Simulation summary

transition-state theory on rev-vdW-DF2//r2SCAN+rVV10 gives the reaction O-Ti(OtBu)3* + H2O → O-Ti(OH)(OtBu)2* + tBuOH (co-reactant's ligand exchange; following O-H* + Ti(OtBu)4 → O-Ti(OtBu)3* + tBuOH; the grafted Ti is bonded to one O of the surface) on α-cristobalite SiO₂(101) surface with 4.9 single silanol groups/nm² (in-plane supercell area of 1.63 nm²) (remark: r2SCAN+rVV10 missed its lab check on barriers; a higher saddle may lie on the way; the products lie above the transition state) a decadic logarithm of the rate of passage over the barrier (s⁻¹ per empty site) starting from gas at 1 Torr and 100 °C of 3.1, a decadic logarithm of the rate of passage over the barrier (s⁻¹ per empty site) starting from gas at 1 Torr and 200 °C of 2.7, a decadic logarithm of the rate of passage over the barrier (s⁻¹ per empty site) starting from gas at 1 Torr and 300 °C of 2.4, a decadic logarithm of the rate of passage over the barrier (s⁻¹ per empty site) starting from gas at 1 Torr and 400 °C of 2.3, a log10 of the rate constant (s⁻¹) for reaction from the adsorbed state at 100 °C of 5.2 and a log10 of the rate constant (s⁻¹) for reaction from the adsorbed state at 200 °C of 6.6.
transition-state theory on rev-vdW-DF2//r2SCAN+rVV10 predicts that the reaction GeCl4(g) → GeCl3* + Cl* (dissociative adsorption) at two top atoms that face each other across a trough (bare Si and bare Si) on H-terminated Si(110) except at the reaction site (A = 1.25 nm² per surface cell) (remark: r2SCAN+rVV10 missed its lab check on barriers) has a decadic logarithm of the rate per available site in 1/s, from the gas phase over the barrier, at 1 Torr and 800 °C of 4.2 and a decadic logarithm of the rate per available site in 1/s, from the gas phase over the barrier, at 1 Torr and 1000 °C of 4.0.
transition-state theory on rev-vdW-DF2//r2SCAN+rVV10 predicts that the etch step (*Ge)(*GeH)2Ge(OH) + H2O(g) → (*Ge)(*GeH)Ge(OH)2 + *GeH2 (H2O breaking the Ge-Ge chain bond) on Ge(110) with a monolayer of H (one on each outermost Ge atom) (simulation cell of 1.36 nm²) (remark: r2SCAN+rVV10 missed its lab check on barriers) has a log base 10 of the number of barrier crossings per second per open site from the gas at 25 °C and 1 Torr of -25.9, a log base 10 of the number of barrier crossings per second per open site from the gas at 250 °C and 1 Torr of -14.0, a log base 10 of the number of barrier crossings per second per open site from the gas at 600 °C and 1 Torr of -7.6, a log10 of the rate constant in s⁻¹ for reaction from the adsorbed state at 25 °C of -21.7, a log10 of the rate constant in s⁻¹ for reaction from the adsorbed state at 250 °C of -7.9 and a log10 of the rate constant in s⁻¹ for reaction from the adsorbed state at 600 °C of -0.6.